Calculated properties

monoclinic HfO$_2$ in P2$_1$/c, (Mg$_\text{Hf}$ + W$_\text{Hf}$) complex, charge -1, spin 1/2, about C1 symmetry, nucleus: O with 1 W at 1.93 Å and 2 Hf at 2.13 to 2.17 Å, 1.93 Å from the atom with the most spin; DD-PBE0 on HSE06 geometries; isotropic ¹⁷O HFCC: 3.05 MHz; ¹⁷O anisotropic hfi parameter (A∥ − a)/2: -5.43 MHz; e²qQ/h for ¹⁷O: -2.58 MHz; atomic spin population (Voronoi partitioning): 0.033 electrons